First-principles data

Crystal	Space group	System	Method	Remark	Result
the gas-phase reaction MnCp(CO)2(NH3) → MnCp(CO)(NH3) + CO	-	-	a collision-limit estimate on PBE0-D3(BJ)	not checked against measurements; a ground state's spin is unsure	log10 of an upper bound on the high-pressure rate constant in s⁻¹ (200 °C) 2.3; log10 of an upper bound on the high-pressure rate constant in s⁻¹ (300 °C) 5.2; log10 of an upper bound on the high-pressure rate constant in s⁻¹ (400 °C) 7.3
freestanding 6-cation-layer (001) slab cleaved from bulk C2/m β-Ga2O3	-	12.2 x 3.0 x 5.8 Å reference cell for hkl, uncovered surfaces	r2SCAN+rVV10	not checked against measurements	mean bond length in cation layer 1 (counted from the surface, mean of both faces) 1.923 Å; mean bond length in cation layer 2 (counted from the surface, mean of both faces) 1.923 Å; mean bond length in cation layer 3 (counted from the surface, mean of both faces) 1.926 Å
H interstitial located at the Sigma 5 (210)[001] symmetric tilt boundary in L12-ordered Al3Sc	-	one impurity atom per 1.12 nm²	RPBE	not checked against measurements	segregation energy from an interstitial site in bulk Al3Sc (negative if bound) (most stable site) -0.45 eV
dissociation of adsorbed HCOOH into adsorbed HCOO and H on Ir(111)	-	-	optB88-vdW//rev-vdW-DF2	not checked against measurements	reaction energy (each species adsorbed separately) -0.63 eV
CH3C(CH)NC(CH3)N* dissociation into CH3C(CH)N* and CH3CN* on the Al/Ni-terminated NiAl(110) surface	-	-	RPBE//rev-vdW-DF2	-	activation barrier from the adsorbed reactant 1.50 eV
hydroxylated m-ZrO2(-111) surface (4.5 bridging OH/nm²)	-	reaction O-H* + HfCl4 → O-HfCl3* + HCl at a full inhibitor layer of acetylacetone (enol) (bound by Hacac + OH* → C5H7O2* + H2O; 3.0 per nm²), 1.33 nm² periodic slab, gas held at 10 Pa	transition-state theory on r2SCAN+rVV10	not checked against measurements; from a constrained structure, not a true saddle; with estimated vibrations	log10 of the net rate per site in s⁻¹, ignoring competing reactions (150 °C) -1.4; log10 of the net rate per site in s⁻¹, ignoring competing reactions (250 °C) -1.2; log10 of the net rate per site in s⁻¹, ignoring competing reactions (350 °C) -1.1
gas-phase dissociative electron attachment e⁻ + GaF3(OMe2) → GaF2(OMe2) + F⁻	-	-	ωB97M-V//ωB97X-D3(BJ)	not checked against measurements	thermochemical threshold energy at 0 K 2.20 eV
NH2-terminated α-cristobalite SiO2(101) surface (4.9 groups per nm²)	-	reaction N-H* + HfCl4 → N-HfCl3* + HCl (first ligand exchange), slab model with a 1.63 nm² lateral cell	HSE06-D3(BJ)//r2SCAN+rVV10	r2SCAN+rVV10 missed its lab check on barriers; the surface is metastable, as it has a lower form	activation barrier (from the adsorbed state) 1.20 eV; transition-state energy (relative to the separated reactants) -0.61 eV; reverse barrier (from the adsorbed products) 0.09 eV; overall barrier (largest rise from any state to a later one, desorption included) 1.43 eV
gaseous RuCpEt⁻	-	doublet, anion of: (cyclopentadienyl)(ethyl)ruthenium	ωB97X-D3(BJ)	-	shortest Ru-C distance (center to ligand) 2.095 Å; longest Ru-C distance (center to ligand) 2.262 Å; C-Ru-Cp angle 146 degrees
the reaction H2O* → OH* + H* on Ru(10-15)	-	-	harmonic transition-state theory on r2SCAN+rVV10//rev-vdW-DF2	the same calculation in rev-vdW-DF2 missed its lab check on barriers	log10 of the forward rate constant in s⁻¹ (200 °C) 8.4; log10 of the forward rate constant in s⁻¹ (300 °C) 9.0; log10 of the forward rate constant in s⁻¹ (400 °C) 9.5; log10 of the backward rate constant in s⁻¹ (300 °C, per site at unit coverages) 1.0; log10 of the reaction probability per collision from the gas (300 °C) 0.0
Σ5 (210)[001] symmetric tilt grain boundary in bcc Nb	-	-	PBEsol + Landauer transport	the same calculation in r2SCAN missed its lab check	specific resistance 0.502 fΩ m²; mean electron reflection probability 49.1 %; Landauer conductance per area 0.9771 ×10¹⁵ S/m²
tantalum disilicide	P6_222	Mg hopping between interstitial positions	RPBE on r2SCAN geometries	not checked against measurements	migration barrier (along [001]) 0.99 eV; migration barrier (in all three dimensions) 1.11 eV; solution energy at the highest saddle (against bulk Mg) 6.10 eV
GaAs	F-43m	ordered alloy with Be on 1 of 8 Ga sites, neutral Ga7BeAs8 cell of symmetry F-43m, in shear on (111) along [11-2], other stresses relaxed	r2SCAN	-	strain normal to the plane (at 21% shear strain) -0.2 %; strain normal to the plane (at 24.5% shear strain) -0.3 %; strain normal to the plane (at 28% shear strain) -0.4 %; strain normal to the plane (at 31.5% shear strain) -0.5 %; strain normal to the plane (at 35% shear strain) -0.7 %; strain normal to the plane (at 38.5% shear strain) -0.8 %
gaseous Zr(NMe2)2	-	name: bis(dimethylamido)zirconium	ωB97M-V//ωB97X-D3(BJ)	not checked against measurements	anion vertical detachment energy 0.54 eV
the gas-phase reaction SiMe3(OMe) + H2O → SiMe3(OH) + MeOH	-	-	ωB97M-V//PBE0-D3(BJ)	not checked against measurements	reaction enthalpy at 298 K 4.5 kJ/mol; Gibbs energy of reaction at 298 K and 1 bar 0.0 kJ/mol; Gibbs energy of reaction at 500 K and 1 bar -4 kJ/mol; Gibbs energy of reaction at 700 K and 1 bar -9 kJ/mol
Cu2O(100) model of the Cu native oxide, with 5.6 bridging OH sites per nm²	-	reaction Ti(NMe2)4 → Ti(NMe2)3* + NMe2* (with further changes of bonds; Ti(NMe2)4 = tetrakis(dimethylamido)titanium), 1.43 nm² periodic slab, gas held at 10 Pa	transition-state theory on optB88-vdW//r2SCAN+rVV10	r2SCAN+rVV10 missed its lab check on sticking probabilities; other bonds change too; the product can fall back, so it assumes a further step that takes 1 s; with estimated vibrations	log10 of the net rate per site in s⁻¹, ignoring competing reactions (150 °C) -0.1; log10 of the net rate per site in s⁻¹, ignoring competing reactions (250 °C) -0.9; log10 of the net rate per site in s⁻¹, ignoring competing reactions (350 °C) -1.5; log10 of the net rate per site in s⁻¹, ignoring competing reactions (450 °C) -3.1
aqueous cleavage of the Sn-O bond of Sn(CH3)(OH)2-OSn(OH)2CH3 (a cluster model of a tin-oxo resist) by oxalic acid	-	extra explicit H2O: 3, etchant: 1 mol/L, path: alternative to lowest found, mechanism: metal binds incoming group first	r2SCAN-D4/SMD//B3LYP-D4	this method missed its lab check; rough, as a constrained structure stands in for a saddle; the metal has fewer neighbors than in many solids, so may react far more easily than its film; the metal may hold too few waters; ωB97M-V's barriers on metals are below measured ones; forms with a further bridge, which can be much lower, were left out	Gibbs energy barrier at 25 °C (largest rise from the reactants or any minimum reached first) 31.4 kJ/mol
CH2CC adsorbed on Al/Co-terminated CoAl(110)	-	-	RPBE//rev-vdW-DF2	the same calculation in rev-vdW-DF2 missed its lab check	formation energy (against CH4(g) and H2(g)) 4.43 eV
β-Si3N4(0001) with surface group densities of 6.0 nm⁻² for NH2 and 6.0 nm⁻² for NH	-	etch step (*N)2(*NH)SnF + HF(g) → (*N)2SnF2···*NH2 (HF adding across the Sn-N back bond (to *NH); Sn in place of the reacting Si atom), simulation box with 1.50 nm² in-plane area	HSE06-D3(BJ)//r2SCAN+rVV10	r2SCAN+rVV10 missed its lab check on barriers; the saddle may be that of another motion	activation barrier (from the adsorbed state) 0.73 eV; transition-state energy (relative to the separated reactants) 0.01 eV; reverse barrier 1.07 eV
the gas-phase dissociative ionization e⁻ + CF3OCHF2 → CHF2O + CF3⁺ + 2 e⁻	-	parent molecule: difluoromethyl trifluoromethyl ether	ωB97M-V//ωB97X-D3(BJ)	-	thermochemical threshold energy at 0 K 13.38 eV
AlH(CH3) adsorbed on the Al/Ir termination of IrAl(110)	-	-	optB88-vdW//rev-vdW-DF2	the same calculation in rev-vdW-DF2 missed its lab check; a bond is so stretched that an adsorbate may be little more than its pieces	formation energy (against Al(s) and CH4(g)) -1.85 eV
anatase-phase TiO2 with 1 Y substituted for Ti and 1 H inserted interstitially in a cell of 8 formula units	-	most favorable arrangement found, no external stress	PBEsol	the same calculation in r2SCAN+rVV10 missed its lab check; these methods wrongly put other TiO2 phases below rutile	energy relative to the rutile phase -45.5 meV per formula unit
interfacial Mo in the Rh(111)/Si3N4(0001) coincidence interface (beta polymorph of Si3N4)	-	on the most open Rh position, 1 solute per 1.56 nm², 25:3 surface-cell ratio, 30° in-plane rotation, Si3N4 under 2% and 2% strain	r2SCAN	not checked against measurements; an idealized interface, with no sites tried inside the Si3N4	segregation energy from a substitutional site in bulk Rh (negative if bound) 0.40 eV
C4H5O4⁻ in water	-	singlet, protonated at carboxyl O; ligand, in any protonation state: succinate	ωB97M-V/SMD//B3LYP-D4 with 12 explicit outer waters	-	mean total intrinsic atomic orbital charge on the outer waters -0.28 e
H2 adsorbed on Si-terminated tetragonal MoSi2(112) precovered with 3.2 CH per nm²	-	slab area 1.24 × 10⁻¹⁴ cm² per cell	RPBE//rev-vdW-DF2	the same calculation in rev-vdW-DF2 missed its lab check on clean surfaces	adsorption energy (negative if bound) 0.02 eV; change in adsorption energy from the clean surface (positive if weaker) 0.00 eV
8-formula-unit anatase TiO2 supercell with 1 Zr substituted for Ti	-	(101) film at +2% biaxial strain, space group P1, the ideal anatase cell's axes	PBEsol on r2SCAN+rVV10 geometries	not checked against measurements	mean Born effective charge of O along a -3.28 e; mean Born effective charge of O along b -3.05 e; mean Born effective charge of O along c -2.78 e
Si2N2O	Cmc21	O on N's site, charge -2, spin 1/2, about C1 symmetry, nucleus: O with 2 Si at 1.60 to 1.66 Å, 1.66 Å from the atom with the most spin	HSE06	this charge is never the stable one	net p spin on the atom (in its PAW sphere) 0.017 electrons
adsorption structure of SiH4 on bare, non-hydroxylated α-MoO3(010)	-	intact molecule, surface coverage 0.77 nm^-2	HSE06-D3//r2SCAN+rVV10	not checked against measurements; at best metastable, as a reacted form is lower in r2SCAN+rVV10	adsorption energy (negative if bound) -0.23 eV
wz-Al0.83Sc0.17N with a cation-site In concentration of 2.08%	-	zero stress, single Al39Sc8InN48 SQS, monodomain state	LDA	not checked against measurements	elastic constant C11 340 GPa; elastic constant C12 149 GPa; elastic constant C13 131 GPa; elastic constant C33 274 GPa; elastic constant C44 102 GPa
OsAl	Pm-3m	B hopping between interstitial positions, B2H6/H2 atmosphere at 1 bar per gas, treated as a dilute solid solution with no compound precipitation	PBEsol + harmonic transition-state theory on rescaled r2SCAN geometries and vibrations	not checked against measurements	log10 of the permeability in atoms/(m s) (100 °C) -7.9
CO on clean Rh(111)	-	intact molecule, surface coverage 1.01 nm^-2	RPBE	-	shortest bond from adsorbate C to surface Rh 2.08 Å
amorphous InGaZnO4 of low density (5.24 g/cm³)	-	Zn atom (neighbours O at 1.98, 1.99 and 2.01 Å; H at 1.73 Å; nearest metal Ga at 3.13 Å; 1.73 Å from the defect) at interstitial H (charge -1; as H on metal; nearest metals Zn at 1.7 Å, Zn at 1.8 Å, Zn at 3.5 Å, Ga at 3.6 Å and In at 3.7 Å)	LAK on r2SCAN geometries	such values missed their lab check; a learned potential made the glass; usually not the lowest form at this charge; includes a lasting rearrangement of the glass	quadrupole coupling C_Q of ⁶⁷Zn -8.6 MHz; field-gradient asymmetry η 0.21